HSE06 on r2SCAN geometries predicts that an ordered substitutional alloy with Ca occupying 1/8 of the Al sites in aluminum nitride in P63mc (wurtzite structure, neutral Al7CaN8 cell of symmetry Cm, in tension along [0001], other stresses relaxed) (remark: the cell distorts with no load, and only one orientation of that was followed; on a coarse k-mesh that may miss the band edges) has an E_LUMO − E_HOMO at the r²SCAN σ_max (0 in case of carrier doping by the impurity) of 1.56 eV.
DFT-HSE06 gives the Σ19 (532)[-111] symmetric tilt grain boundary in diamond-cubic Si (remark: from thin grains and few k-points, so it can be tenths of an eV off) a calculated forbidden gap of 1.46 eV, a highest occupied level vs. bulk VBM of -0.11 eV and a lowest unoccupied level measured from the bulk CBM of 0.22 eV.
HSE06 on r2SCAN geometries gives Ga2O3 in C2/m (β-gallia-type structure, axes b < c < a, β = 104°, in shear on (100) along [011], other stresses relaxed) (remark: on a coarse k-mesh that may miss the band edges) a bandgap at the r2SCAN peak stress of 3.27 eV.
DFT-HSE06 predicts that the (-201)-oriented twin boundary within monoclinic HfO2 (remark: from thin grains and few k-points, so it can be tenths of an eV off; the two grains' band edges are offset, which narrows the gap) has a calculated forbidden gap of 5.63 eV, a highest occupied level vs. bulk VBM of 0.02 eV and a lowest unoccupied level measured from the bulk CBM of -0.01 eV.